{"compound": "C8H6O2N2S4", "space_group": "P-1", "method": "r2SCAN+rVV10", "second-order elastic constant C11 [GPa]": 20.5, "second-order elastic constant C12 [GPa]": 13.6, "second-order elastic constant C13 [GPa]": 10.4, "second-order elastic constant C22 [GPa]": 23.0, "second-order elastic constant C23 [GPa]": 5.9, "second-order elastic constant C33 [GPa]": 38.0}